Computed values

Q: What does GGA-PBEsol give for rhombohedral CsPrS₂ (R-3m, rhombohedral) (at 1 GPa)?
A: The ΔV/V0 is -2.332 %.

Q: What does TASK give for orthorhombic Cu₂GeSe₃ (Cmc2₁, orthorhombic) (-1.5% biaxial strain in the (010) plane)?
A: The calculated min. direct gap is 0.540 eV.
Experimentally, unstrained Cu2GeSe3 (Imm2) has a band gap of 0.8 eV.

Q: What does r²SCAN give for monoclinic Li₂AgAsSeS₃ (Cm, monoclinic) (+2.4% biaxial strain in the (100) plane)?
A: The calculated band-gap energy is 1.55 eV.

Q: What does PET-OMAD-S (machine-learned potential) give for orthorhombic Ag₇In (Fmmm, orthorhombic)?
A: The cell volume per atom is 17.1 Å³/atom.

Q: What does HSE give for Hg2Zn3Se4Te (R3m) (at 2 GPa)?
A: The calculated min. direct gap is 0.760 eV.

Task: estimate the HSE result for hexagonal Y₂TiPd₆ (P6/mmm, hexagonal) (on the lattice of Y2TiCu6).
Answer: density of states within about 0.2 eV of the Fermi energy 0.430 states/eV per atom, spin polarization near EF 3.31 % and max. atomic spin moment ms 0.724 μ_B

Task: estimate the HSE result for BiNi2F9 (P321).
Answer: net magnetization 0.17 μB/atom

Q: What does SCAN give for CaB2GeO6 (R-3) (remark: doubtful: it includes the strain energy of another functional's geometry)?
A: The formation enthalpy is -2.67 eV per atom.

Q: What does HSE give for trigonal Cd₂Mn₂SeTe₃ (P3m1, trigonal)?
A: The net magnetization is 1.25 μB/atom.

Q: What does r²SCAN give for tetragonal Ag₄Zn₅Al (P4/mmm, tetragonal) (remark: doubtful)?
A: The density of states within about 0.2 eV of the Fermi energy is 0.251 states/eV per atom.

Q: What does MACE-MPA-0 (machine-learned potential) give for MnCo2Fe8 (C2/m)?
A: The cell volume per atom is 11.7 Å³/atom.

Q: What does PBEsol+D3(BJ) give for orthorhombic Ga₃AlPAs₃ (Pmm2, orthorhombic) (+1.5% uniaxial strain along [100])?
A: The strain-induced change in total energy is 1.739 meV atom⁻¹ and the uniaxial tensile stress (negative in compression) is 1.703 GPa.

Task: estimate the LAK result for Ti4AlSiC2 (P-6m2).
Answer: formation enthalpy -0.77 eV per atom

Task: estimate the r²SCAN result for tetragonal AgPt₄Zn₃ (I4/mmm, tetragonal).
Answer: density of states within about 0.2 eV of the Fermi energy 0.253 states/eV per atom

Task: estimate the HSE result for 1T-NbTe₂.
Answer: density of states within about 0.2 eV of the Fermi energy 0.483 states/eV per atom and average vF 5.915 10⁵ m/s

Q: What does PBE0 give for monoclinic Sr₄GeSeI₂ (P2/m, monoclinic)?
A: The calculated band-gap energy is 1.34 eV.

Task: estimate the HSE06+D3 result for HfSe3 (P21/m) (-1.5% uniaxial strain along [010]).
Answer: calculated band-gap energy 0.88 eV
Experiment gives unstrained HfSe3 (ZrSe3 type, P21/m) an optical gap of 1.02 eV (diffuse reflectance spectroscopy).

Q: What does GGA-PBEsol give for tetragonal TlRbLi₂Te₂ (P4mm, tetragonal)?
A: The elastic tensor component C13 is 10.11 GPa, the elastic tensor component C33 is 17.97 GPa, the elastic tensor component C44 is 0.89 GPa and the Poisson's ratio (Hill) is 0.340.

Q: What does PET-MAD-S 1.6 (machine-learned potential) give for MgRuGa (Amm2)?
A: The lowest Γ-point phonon frequency excluding acoustic modes (imaginary reported as negative) is 75.47 cm-1.

Task: estimate the MACE-MPA-0 (machine-learned potential) result for BiAsO4 (I41/amd) (remark: without LO-TO splitting).
Answer: highest-frequency Γ mode without LO–TO splitting 793 cm-1

Task: estimate the GGA-PBEsol result for UNiCu4 (F-43m).
Answer: bulk modulus B0 171 GPa

Q: What does GGA-PBEsol give for tetragonal CaPt₂GaPb (P4/nmm, tetragonal) (-2.4% biaxial strain in the (001) plane) (remark: doubtful)?
A: The strain-induced change in total energy is 6.563 meV atom⁻¹.

Q: What does LDA give for tetragonal CrPt₄Ni₃ (I4/mmm, tetragonal)?
A: The calculated band-gap energy is 0.00 eV.

Task: estimate the DD-RSH-CAM result for rhombohedral SrMgSn₂O₆ (R3, rhombohedral) (on the lattice of MgCdSn2O6).
Answer: calculated band-gap energy 5.79 eV

Task: estimate the r2SCAN+SOC result for orthorhombic Sr₂LiAuIn₄ (Amm2, orthorhombic) (remark: doubtful: it includes the strain energy of another functional's geometry).
Answer: formation enthalpy -0.54 eV per atom

Q: What does WC give for hexagonal In₂CN₂O₂ (P6₃/mmc, hexagonal)?
A: The calculated min. direct gap is 2.152 eV.

Q: What does GGA-PBEsol give for orthorhombic ScMnSn (Pnma, orthorhombic)?
A: The net magnetization is 0.00 μB/atom.

Task: estimate the HSE06+D3(BJ) result for C4H6S2 (Fdd2) (remark: doubtful).
Answer: hole effective mass (harmonic mean over directions) 4.499 mₑ

Task: estimate the PET-OMat-S (machine-learned potential) result for orthorhombic ZrMoSi (Pnma, orthorhombic) (+2% biaxial strain in the (100) plane, other dimensions held).
Answer: strain-induced change in total energy 16.33 meV atom⁻¹ and mean in-plane stress σ∥ (positive = tensile) 7.334 GPa

Task: estimate the r2SCAN+rVV10 result for Ca2CoO2Cl2 (I4/mmm).
Answer: net magnetization 0.37 μB/atom

Task: estimate the r2SCAN+rVV10 result for monoclinic C₄H₁₀F₄GeS₂ (P2₁/c, monoclinic) (at 3 GPa) (remark: doubtful).
Answer: electron effective mass m* 1.93 mₑ

Q: What does r²SCAN give for trigonal Ta₂MoSi₂C₅ (P3m1, trigonal) (P3m1 order with 0% unlike pairs)?
A: The formation enthalpy is -0.03 eV per atom.